Computed values

| Compound | Symmetry | System | Functional | Volume [Å³ per atom] |
|---|---|---|---|---|
| Pb3SnSe4 | P4/mmm | +1.6% uniaxial strain along [110] | GGA-PBE | 29.9 |
| PbSiCl6 | C2 | -1.2% uniaxial strain along [100] | MACE-MPA-0+D3(BJ) (machine-learned potential) | 29.0 |